Formula	Space group	Method	Result
BiSnBa₂As	#11	r2SCAN+rVV10	density of states at the Fermi energy 0.079 per eV per atom
Au₃Mn	#139	r2SCAN	bare plasma frequency ωpl 5.98 eV; rms Fermi velocity ⟨v_F²⟩^(1/2) 8.19 ×10⁵ m/s; product of resistivity and mean free path 11.7 ×10⁻¹⁶ Ω m²; smallest principal plasma frequency 5.80 eV; maximum plasma frequency 6.31 eV; resistivity scaling figure of merit ρλ for the best axis 10.8 ×10⁻¹⁶ Ω m²